First-principles data

According to scalar-relativistic Hartree-Fock, a pair of neutral C and Ag atoms in vacuum (lowest-lying state found, unrestricted orbitals) (remark: unlike r2SCAN's) has a twice the total spin projection (2S_z) at 0.6 Å of 3, a twice the total spin projection (2S_z) at 0.7 Å of 3, a twice the total spin projection (2S_z) at 0.8 Å of 3 and a twice the total spin projection (2S_z) at 0.9 Å of 3. According to ωB97M-V//ωB97X-D3(BJ), the gas-phase dissociation Hf(NMe2)3(OH)⁻ → Hf(NMe2)2(OH) + NMe2⁻ (remark: not checked against measurements; more diffuse functions might bind the anion more; the ion is at best metastable) has a 0 K dissociation energy of 2.96 eV. At the transition-state theory on r2SCAN-D4//PBE0-D3(BJ) level, the gas-phase reaction ZrCl3(O2CH) → ZrHCl3 + CO2 (remark: not checked against measurements; the saddle lies below the separated products) shows a common logarithm of the unimolecular rate coefficient in the high-pressure limit (s⁻¹), 200 °C of -5.2, a common logarithm of the unimolecular rate coefficient in the high-pressure limit (s⁻¹), 300 °C of -2.0 and a common logarithm of the unimolecular rate coefficient in the high-pressure limit (s⁻¹), 400 °C of 0.3. According to optB88-vdW//rev-vdW-DF2, Si-terminated TaSi<sub>2</sub>(10-12) with an adsorbed F atom (remark: the same calculation in rev-vdW-DF2 missed its lab check on binding energies) has a harmonic Gibbs free energy of adsorption at 10 Pa and 200 °C of -4.07 eV, a harmonic Gibbs free energy of adsorption at 10 Pa and 300 °C of -3.87 eV and a harmonic Gibbs free energy of adsorption at 10 Pa and 400 °C of -3.66 eV. At the optB88-vdW//rev-vdW-DF2 level, SiH4 adsorbed on Si-terminated CoSi2(111) (remark: the same calculation in rev-vdW-DF2 missed its lab check; an adsorbed state has a lower form, perhaps behind a barrier) shows an energy of adsorption (negative = exothermic) of -0.26 eV. At the HSE06 on r2SCAN geometries level, an O atom (bonded to 2 In and 1 Ga at 1.84 to 2.38 Å) in indium gallium oxide (amorphous, 3 In per 1 Ga) (undefected host, quenched structure no. 1) (remark: such values missed their lab check; a learned potential made the glass) shows a ¹⁷O quadrupole coupling constant (C_Q) of 5.42 MHz. According to PBEsol, P substituting for Ni at the coincidence interface of NiAl(110) with Ta-terminated WC-type TaN(0001) (area per solute 1.51 nm², supercell with 13:20 surface cells, rotation angle 16.1°, in-plane strains in TaN of 1.5% and -0.6%) (remark: not checked against measurements; an idealized interface, with no sites tried inside the TaN) has a segregation energy at the most stable site, relative to a substitutional site in bulk NiAl (negative = favorable segregation) of -1.91 eV. According to RPBE at r2SCAN's lattice, interstitial nitrogen in monoclinic hafnium oxide (charge -1, at a 3-fold site of O, C1 symmetry, local vibrational mode: the only one, mainly a stretch of O-N) (remark: its lab check passed, but had no case like this; the structure may be metastable in r2SCAN) has a harmonic vibrational frequency of 849 1/cm. At the r2SCAN level, a vacancy of P in zinc-blende InP (F-43m) (net spin 1 μB at charge 0 and 0 μB at charge -1) (remark: one charge is never the lowest (negative U); such energies were too low in their lab check) shows a vertical optical transition energy for electron ionization at q = -1 of 0.64 eV and a vertical emission energy for radiative capture of a hole by the defect in charge state -1 of 0.39 eV. According to r2SCAN+rVV10, Pca2_1 Hf<sub>0.5</sub>Zr<sub>0.5</sub>O<sub>2</sub>:(Al,Ge) with 6.25% Al and 3.12% Ge on the cation sublattice and 1.56% charge-compensating V_O on the O sublattice (unstressed, one Zr<sub>15</sub>Hf<sub>14</sub>Al<sub>2</sub>GeO<sub>63</sub> SQS, uniform polarization inversion, polar → tetragonal → reversed polar) (remark: the tetragonal structure is distorted) has a mean anion displacement between the two polarization states, relative to the cations of 0.412 Å and a Z* of an anion averaged over its travel of -1.95 e. At the r2SCAN+rVV10 level, TiO<sub>2</sub> (rutile) ((110) film at +3% biaxial strain, space group Ima2, the ideal rutile cell's axes a ≤ b) (remark: not checked against measurements) shows an a of 4.620 Å, a unit-cell edge length b of 4.620 Å, a lattice constant c of 3.039 Å, a V/f.u. of 32.40 Å^3 and a max. cell-angle deviation from 90° of 2.6 deg. According to r2SCAN, an O atom (bonded to 4 In; 3.56 Å from the defect) at interstitial H (charge -1; as a hydroxyl; nearest metals Zn at 2.4 Å, Ga at 2.4 Å, Ga at 2.5 Å, Ga at 2.6 Å and In at 2.7 Å) in InGaZnO<sub>4</sub> (amorphous, low density, 5.53 g/cm³) (remark: such values missed their lab check; a learned potential made the glass; metals trap two of the electrons, and in HSE06 such forms are almost never as stable as charge +1; includes a lasting rearrangement of the glass) has a ¹⁷O quadrupole coupling constant (C_Q) of -1.48 MHz and an EFG asymmetry parameter η of 0.62.